Al3Ag2Sr (space group P6/mmm) (using the SrPd2Al3 cell parameters) was studied in SG4, where its lowest q = 0 optical phonon frequency ν_opt (minus sign if imaginary) equals 113.5 cm^-1. MoN2 (space group P63/mmc) (at 7.5 GPa) was studied in r2SCAN, where its a-axis lattice constant equals 2.890 angstrom, its c-axis lattice parameter equals 7.696 angstrom, its ρ_calc equals 7.396 g/cm^3, its average nearest-neighbor distance ⟨d_NN⟩ equals 1.608 angstrom, its shortest Mo nearest-neighbour distance equals 2.077 angstrom and its longest Mo bond length in the first coordination shell equals 2.077 angstrom. Within PET-OMAD-S (machine-learned potential), Pd3NiNb4Ta4 (space group I4mm) (6 GPa) (remark: without LO-TO splitting) is found to have a highest phonon wavenumber at q = 0 (without LO–TO splitting) of 234 cm^-1. SnCdNa2Se3S (space group P1) was studied in PBEsol, where its harmonic mean of the directional hole effective masses equals 0.512 mₑ, its Hill shear modulus equals 6.42 GPa, its Young's modulus (Voigt–Reuss–Hill average) equals 17.67 GPa, its maximum phonon frequency at Γ (simulation cell) equals 328.8 cm^-1, its mixing energy relative to Na2CdSnS4 and Na2CdSnSe4 in the I-4 structure equals 0.445 meV/atom and its Poisson's ratio ν_H in the Hill approximation equals 0.375.